## AlGa3P3As in Pm
r²SCAN results
calculated density: 4.010 g/cm3
mean nearest-neighbour (NN) spacing: 2.372 Å
unit-cell parameter a: 6.402 Å
b: 3.885 Å
c: 6.726 Å
conventional unit-cell parameter β: 90.05 °

## Co3RhFe2Ga2 intermetallic in Fmmm
r²SCAN results
calculated density: 9.089 g/cm3
mean nearest-neighbour (NN) spacing: 2.494 Å
unit-cell parameter a: 5.856 Å
b: 8.076 Å
c: 8.202 Å
average distance d_avg from Co to the 8 nearest atoms: 2.507 Å

## HfTiGa2 intermetallic in P4/mmm
r²SCAN results
calculated density: 9.042 g/cm3
mean nearest-neighbour (NN) spacing: 2.867 Å
unit-cell parameter a: 4.088 Å
c: 4.021 Å
Ga-site bond length averaged over the 12 nearest neighbours: 2.875 Å

## LaAuZnSb2 (lanthanum gold zinc antimonide) in P3m1
r²SCAN results
calculated density: 7.684 g/cm3
mean nearest-neighbour (NN) spacing: 2.787 Å
unit-cell parameter a: 4.607 Å
c: 7.581 Å
avg. 1NN shell distance (Sb site): 2.961 Å

## Ag4S3 in I41/amd
r²SCAN results
calculated density: 5.160 g/cm3
mean nearest-neighbour (NN) spacing: 2.389 Å
unit-cell parameter a: 7.267 Å
c: 12.86 Å
S-site bond length averaged over the 4 nearest neighbours: 2.427 Å

## InGa5N3As3 in P3m1
r²SCAN results
calculated density: 5.801 g/cm3
mean nearest-neighbour (NN) spacing: 2.157 Å
unit-cell parameter a: 3.626 Å
c: 18.36 Å
N-site bond length averaged over the 4 nearest neighbours: 2.118 Å

## Mo2Si3C5 in R3m
r²SCAN results
calculated density: 4.950 g/cm3
mean nearest-neighbour (NN) spacing: 1.924 Å
unit-cell parameter a: 3.108 Å
c: 40.44 Å
Mo-site bond length averaged over the 4 nearest neighbours: 2.029 Å

## HfAsSb in P4/nmm
r²SCAN results
calculated density: 9.414 g/cm3
mean nearest-neighbour (NN) spacing: 2.762 Å
unit-cell parameter a: 3.990 Å
c: 8.314 Å
Sb-site bond length averaged over the 8 nearest neighbours: 2.978 Å